Calculated properties

Task: estimate the HSE06 result for triclinic Sn₂SiGe₃Se₁₂ (P1).
Answer: calculated energy gap 2.10 eV

Task: estimate the PBEsol result for Al6As5Sb (P3m1).
Answer: lowest optical phonon frequency at Γ (imaginary shown as negative) 39.03 cm-1

Q: What does r²SCAN give for orthorhombic CaAgSb (Pnma) ((001)-plane biaxial strain: +1.5%, cell clamped out of plane)?
A: The strong optical absorption onset E_onset at 10 μm⁻¹ is 1.570 eV, the optical reflectivity at a wavelength of 589 nm is 45.19 %, the refractive index at 589 nm is 4.569, the k at 589 nm is 1.526, the refractive index at 193 nm is 1.322 and the k at 193 nm is 1.713.

Q: What does TPSS give for tetragonal MgZr₂ScRu₂ (I4mm)?
A: The electronic DOS in a window of about ±0.4 eV centered on the Fermi energy is 0.650 states/eV per atom.

Task: estimate the B3PW91 result for monoclinic Ca₄H₆BrCl (C2/m) (uniaxially strained by +3% along [010], zero transverse strain).
Answer: calculated energy gap 3.05 eV

Q: What does MACE-MPA-0+D3(BJ) (machine-learned potential) give for orthorhombic Rb₃ReO₄ (Imm2)?
A: The formation energy from the elements is -1.75 eV/atom.

Task: estimate the r²SCAN result for monoclinic Ag₅Au₂ (C2/m) ((100) plane strained biaxially by -1%).
Answer: electronic DOS in a window of about ±0.2 eV centered on the Fermi energy 0.258 states/eV per atom, strain energy per atom 1.552 meV atom⁻¹ and average in-plane stress (tensile positive) -1.276 GPa

Task: estimate the WC result for orthorhombic BaAu (Pnma) (remark: doubtful: it includes the strain energy of another functional's geometry).
Answer: formation energy from the elements -0.70 eV/atom

Task: estimate the PBEsol result for rhombohedral ZrTi₆Sn₄ (R3̄m) ((0001) plane strained biaxially by +1%).
Answer: electronic DOS in a window of about ±0.4 eV centered on the Fermi energy 1.065 states/eV per atom, strain energy per atom 2.702 meV atom⁻¹ and average in-plane stress (tensile positive) 2.381 GPa

Q: What does r²SCAN give for rhombohedral Sc₃VCo₄ (R3̄m) (in the unit cell of Sc₃VRu₄) (remark: doubtful)?
A: The net magnetic moment μ is 0.26 μB/atom.

Q: What does WC give for rhombohedral CoNi (R3̄m)?
A: The electronic DOS in a window of about ±0.2 eV centered on the Fermi energy is 1.072 states/eV per atom, the Fermi-surface average of v_F is 3.486 10⁵ m/s, the spin polarization near the Fermi level is -70.14 % and the maximum local spin moment is 1.657 Bohr magnetons.
When CoNi (Fm-3m) is measured, the ordered moment is 1.8 μB (for Co, neutron diffraction).

Q: What does PBEsol give for orthorhombic Zn₂PtO₄ (Imma) (Imma atomic arrangement with 62% mixed pairs)?
A: The electronic DOS in a window of about ±0.4 eV centered on the Fermi energy is 0.504 states/eV per atom and the energy relative to the Cmmm ordering is 336.4 meV atom⁻¹.

Task: estimate the SevenNet-l3i5 (machine-learned potential) result for cubic LiMnAu₂ (Fm3̄m).
Answer: average volume per atom 16.1 Å³/atom

Q: What does r²SCAN give for cubic V₄CuTe₈ (F4̄3m)?
A: The net magnetic moment μ is 0.53 μB/atom.

Task: estimate the HSE06+D3 result for C3H3BrN2O3 (P21/m) (+1% biaxial strain in the (100) plane).
Answer: longest center-to-vertex distance in the O coordination polyhedron 1.440 angstrom and out-of-plane strain ε_⊥ for the (100) orientation -0.960 %

Q: What does HSE06+D3(BJ) give for monoclinic C₄Se₆ (P2₁/c) (remark: doubtful: it includes the strain energy of another functional's geometry)?
A: The formation energy from the elements is 0.63 eV/atom.